With HSE06 on r2SCAN geometries, we obtain for an O atom (bonded to 2 In and 2 Zn; 3.72 Å from the defect) at an O vacancy holding one H (charge -1; as H on metal; the missing O was bonded to 2 Ga and 2 Zn; nearest metals Zn at 2.0 Å, Ga at 2.0 Å, Zn at 2.0 Å, Ga at 2.4 Å and Zn at 3.3 Å) in glassy InGaZnO4 (remark: such values missed their lab check; a learned potential made the glass; metals trap two of the electrons, and in HSE06 such forms are almost never as stable as charge +1) a C_Q(¹⁷O) of -2.16 MHz.